Computed values

| Formula | Space group | Functional | Result |
|---|---|---|---|
| AlK2O2F | P-3m1, #164 | DFT-HSE06 | ΔE_f -2.40 eV atom⁻¹ |
| CuLu2La | P4mm, #99 | r²SCAN+SOC | cell volume per atom 26.5 Å³/atom |
| Mg2Cd3STe4 | R3m, #160 | DFT-r2SCAN | orientationally averaged effective hole mass (harmonic average) 0.338 mₑ |
| BiGaS2 | P2/c, #13 | HSEsol | cell volume per atom 21.9 Å³/atom |